Calculated properties

CaAg2ZnF8 (calcium silver zinc fluoride) (space group P-1, triclinic) by r²SCAN -> nearest neighbours (Zn–F) 1.98 Å, nearest neighbours (Ag–F) 2.08 Å, nearest neighbours (Ca–F) 2.21 Å
CaCrNpO6 (calcium chromium neptunium oxide) (space group P-31c, trigonal) by r2SCAN+U -> nearest neighbours (Cr–O) 1.98 Å, nearest neighbours (Np–O) 2.02 Å, nearest neighbours (Ca–O) 2.38 Å
Fe-Ni-Pt compound Fe4Ni5Pt3 (space group P-1, triclinic) by r²SCAN -> nearest neighbours (Fe–Ni) 2.48 Å, nearest neighbours (Fe–Pt) 2.53 Å
Cs3AcSb2Te6 (space group C2/m) by r2SCAN+rVV10 -> nearest neighbours (Sb–Te) 3.11 Å, nearest neighbours (Ac–Te) 3.31 Å, nearest neighbours (Cs–Te) 3.71 Å
Sr3IrGe3 (strontium iridium germanide) (space group Cmcm, orthorhombic) by r²SCAN -> nearest neighbours (Ir–Ge) 2.58 Å, nearest neighbours (Ge–Ge) 2.76 Å, nearest neighbours (Sr–Ge) 3.15 Å
Mg3Au3Ga8 (space group Immm) by r²SCAN -> nearest neighbours (Ga–Ga) 2.47 Å, nearest neighbours (Au–Ga) 2.64 Å, nearest neighbours (Mg–Au) 2.95 Å, nearest neighbours (Mg–Ga) 3.06 Å
Fe-Co-Zn compound Fe14CoZn (space group Cmmm, orthorhombic) by r²SCAN -> nearest neighbours (Fe–Co) 2.46 Å, nearest neighbours (Fe–Fe) 2.46 Å, nearest neighbours (Fe–Zn) 2.48 Å
Chevrel-phase Mo6SrSe8 by r²SCAN -> nearest neighbours (Mo–Se) 2.51 Å, nearest neighbours (Sr–Se) 2.98 Å
Cs2MgPuBr6 (cesium magnesium plutonium bromide) (space group Fm-3m, cubic) by r2SCAN+rVV10 -> nearest neighbours (Mg–Br) 2.65 Å, nearest neighbours (Pu–Br) 2.94 Å, nearest neighbours (Cs–Br) 3.96 Å
Cr2Ca3Si4O14 (space group C2/c, monoclinic) by r2SCAN+U -> nearest neighbours (Si–O) 1.59 Å, nearest neighbours (Cr–O) 1.90 Å, nearest neighbours (Ca–O) 2.18 Å
Tl3AgBe2F8 (thallium silver beryllium fluoride) (space group P-3m1, trigonal) by r²SCAN -> nearest neighbours (Be–F) 1.53 Å, nearest neighbours (Ag–F) 2.46 Å, nearest neighbours (Tl–F) 2.54 Å
C26H36Cd2N2Se6 (space group P-1, triclinic) by r2SCAN+rVV10 -> nearest neighbours (H–C) 1.08 Å, nearest neighbours (C–C) 1.39 Å, nearest neighbours (N–C) 1.49 Å, nearest neighbours (C–Se) 1.91 Å, nearest neighbours (Cd–Se) 2.59 Å
Sr3TiMoO7 (strontium titanium molybdenum oxide) (space group Imm2, orthorhombic) by r2SCAN+U -> nearest neighbours (Mo–O) 1.95 Å, nearest neighbours (Ti–O) 1.95 Å, nearest neighbours (Sr–O) 2.44 Å
Na2RuH2F8 (space group C2/m) by r²SCAN -> nearest neighbours (H–F) 0.96 Å, nearest neighbours (Ru–F) 1.91 Å, nearest neighbours (Na–F) 2.35 Å
V-W-Al compound V4WAl (space group Cmmm, orthorhombic) by r²SCAN -> nearest neighbours (V–V) 2.54 Å, nearest neighbours (V–W) 2.65 Å, nearest neighbours (V–Al) 2.66 Å
Rb2Mn3O4 (rubidium manganese oxide) (space group C2/c, monoclinic) by r2SCAN+U -> nearest neighbours (Mn–O) 2.03 Å, nearest neighbours (Rb–O) 2.84 Å
Ag-Au compound Ag2Au (space group Cmcm, orthorhombic) by r²SCAN -> nearest neighbours (Ag–Ag) 2.89 Å, nearest neighbours (Ag–Au) 2.89 Å
Sc3As (scandium arsenide) (space group Pnma, orthorhombic) by r²SCAN -> nearest neighbours (Sc–As) 2.73 Å
InCr5Se8 (indium chromium selenide) (space group C2/m, monoclinic) by r²SCAN -> nearest neighbours (Cr–Se) 2.49 Å, nearest neighbours (In–Se) 3.44 Å
Y-Ir-Ag compound Y3IrAg2 (space group Cmmm, orthorhombic) by r²SCAN -> nearest neighbours (Y–Ir) 2.98 Å, nearest neighbours (Y–Ag) 3.03 Å
V-Fe-Ir-Zn compound VFeIrZn (space group F-43m, cubic) by r²SCAN -> nearest neighbours (Fe–Zn) 2.57 Å, nearest neighbours (V–Fe) 2.57 Å, nearest neighbours (V–Ir) 2.57 Å
CeCo4B4-type Rh4HoB4 by r²SCAN -> nearest neighbours (B–B) 1.80 Å, nearest neighbours (Rh–B) 2.19 Å, nearest neighbours (Ho–Rh) 2.93 Å
AuRb2SbBr6 (space group P1, triclinic) by r2SCAN+rVV10 -> nearest neighbours (Au–Br) 2.40 Å, nearest neighbours (Sb–Br) 2.64 Å, nearest neighbours (Rb–Br) 3.39 Å
cubic perovskite BaGeO3 (space group Pm-3m, cubic) by r²SCAN -> nearest neighbours (Ge–O) 1.96 Å, nearest neighbours (Ba–O) 2.77 Å